First-principles data

Task: estimate the PET-OMAD-S+D3(BJ) (machine-learned potential) result for an ultrathin sheet of γ-indium monoselenide (2-layer).
Answer: cleavage energy E_cl 0.51 J/m²

Task: estimate the PBE result for Zn2GeSiN4 (Pc).
Answer: hole effective mass m_h* harmonically averaged over directions 0.693 m_e

Task: estimate the LDA result for the MnBe3 (111) surface (Pm-3m) (slab thickness = 9.3 Å).
Answer: DOS near E_F (about ±0.2 eV) 0.513 states/eV per atom, degree of spin polarisation around E_F 0.46 % and maximum local spin moment 0.050 μB

Task: estimate the LDA result for the neutral point defect V_N (site 3 of 3) in Zr2Hf4C3N3 (Cm) (pure-element reservoirs, 24-atom supercell) (remark: doubtful: it includes the strain energy of another functional's geometry).
Answer: formation energy 4.35 eV

Task: estimate the HSE06 result for the Sb2STe2 (010) surface (C2/m) (slab thickness = 8.3 Å) (remark: doubtful: the cells may differ in a second way, such as a distortion that only some of them made, so their differences needn't come from the stated change).
Answer: calculated minimum direct energy gap 1.755 eV

Task: estimate the PBE result for the cubic zirconium monocarbide (001) surface (slab thickness = 4.7 Å).
Answer: DOS near E_F (about ±0.2 eV) 0.102 states/eV per atom

Q: What does r2SCAN+D3(BJ) give for an ultrathin sheet of P-gold monobromide (3-layer)?
A: The electron affinity is 3.54 eV.

Task: estimate the PBEsol result for the lithium tantalate (010) surface (Cmcm) (slab thickness = 7.5 Å).
Answer: surface energy γ 3.13 J/m²

Q: What does PBE+D3(BJ) give for an ultrathin sheet of zirconium diselenide (P63/mmc) (1 monolayer)?
A: The cleavage energy E_cl is 0.42 J/m².

Q: What does PBEsol give for the neutral point defect W_S in a sheet of WSSe (calculated in a cell of 36 atoms) (remark: doubtful)?
A: The VBM depth below vacuum is 4.17 eV.

Task: estimate the SCAN result for the point defect Si_Al (site 1 of 3) in ordered In0.25Al0.75N (P3m1) (8.33% Si substitution).
Answer: calculated largest spacing between adjacent energy levels near the Fermi level 1.026 eV and calculated HOMO-LUMO gap 0.000 eV

Q: What does MACE-MPA-0 (machine-learned potential) give for the In3Ag2 (0001) surface (P-3m1) (slab thickness = 17.5 Å)?
A: The surface energy γ is 0.45 J/m².

Task: estimate the PBE result for a neutral Ti vacancy in ZrTiN2 (P4/mmm) (32-atom cell, from the pure elements).
Answer: formation energy 2.54 eV

Q: What does r2SCAN+D3(BJ) give for an ultrathin sheet of WSeTe (P63mc) (1 monolayer)?
A: The electron band mass is 0.36 m_e.

Q: What does vdW-DF-C09 give for the tetragonal molybdenum disilicide (110) surface (slab thickness = 13.5 Å)?
A: The DOS at E_F is 0.320 states/eV per atom.

Q: What does PBEsol give for the Sn3Te2 (010) surface (P21/m) (slab thickness = 8.1 Å) (remark: doubtful: it includes the strain energy of another functional's geometry)?
A: The surface energy γ is 0.30 J/m².

Q: What does PBEsol give for the thortveitite-type cadmium pyroarsenate (110) surface (slab thickness = 16.4 Å)?
A: The VBM depth below vacuum is 7.26 eV.

Task: estimate the TPSS result for ordered Mo0.75W0.25S3 (P4).
Answer: electron band mass 0.37 m_e

Q: What does PBE+D2 give for GeSb2Se2Te2 (R3m) (remark: doubtful: it includes the strain energy of another functional's geometry)?
A: The enthalpy of formation is -0.14 eV per atom.

Q: What does RPBE give for the rock salt scandium mononitride (110) surface (Fm-3m) (slab thickness = 7.9 Å) (remark: doubtful: it includes the strain energy of another functional's geometry)?
A: The surface energy γ is 2.74 J/m².

Task: estimate the SevenNet-0 (machine-learned potential) result for the point defect Nb_W (site 2 of 2) in tungsten mononitride (P63/mmc) (1 of 16 replaced).
Answer: substitutional energy -1.02 eV

Task: estimate the SevenNet-l3i5 (machine-learned potential) result for O substituting for N (site 4 of 4) in HfZr2N3 (P-3m1) (1 in 18).
Answer: substitutional energy -1.79 eV

Task: estimate the HSE06@PBE result for cadmium orthostannate (Pbam).
Answer: calculated band gap 1.99 eV

Task: estimate the PBE result for the ordered W0.5Mo0.5 (001) surface (P21/m) (slab thickness = 15.6 Å).
Answer: work function φ 4.15 eV